Computed values

Formula & Space group & Case & Functional & Remark & Result \\
\hline
cubic BAs & F-43m & Bi on B's site, charge +2, atom: B with 4 As at 2.05 to 2.08 Å, 3.5 Å from the defect & PBEsol ΔSCF on r2SCAN geometries & such values missed their lab check, which had only other elements; one k-point can split like atoms by about 0.3 eV & ΔBE(B 1s) vs. defect-free bulk 0.84 eV \\
4H-silicon carbide & - & B-for-Si substitution neighboring a Ga-for-Si substitution (B$_{Si}$–Ga$_{Si}$), 4H polytype, charge 0, on the Si site with 4 C at 1.89 to 1.90 Å, atom: B with 4 C at 1.63 to 2.10 Å, part of the defect & PBEsol ΔSCF on r2SCAN geometries & such values missed their lab check, which had only other elements & B 1s binding energy minus that of boron substituting for silicon in charge state -1 0.50 eV \\
hexagonal boron nitride & - & vacant B site neighboring an interstitial H atom (Va$_{B}$–H$_{i}$), at the measured lattice, charge -2, atom: B with 4 N at 1.53 to 1.64 Å, 3.0 Å from the defect & PBEsol ΔSCF on r2SCAN geometries & such values missed their lab check, which had only other elements & ΔBE(B 1s) vs. defect-free bulk -1.52 eV \\
gallium nitride & - & B-for-Ga substitution neighboring a Cd-for-Ga substitution (B$_{Ga}$–Cd$_{Ga}$), charge -1, atom: B with 4 N at 1.57 to 1.71 Å, part of the defect & HSE06 ΔSCF on r2SCAN geometries & such values missed their lab check, which had only other elements & B 1s binding energy minus that of boron substituting for gallium in charge state 0 -0.54 eV \\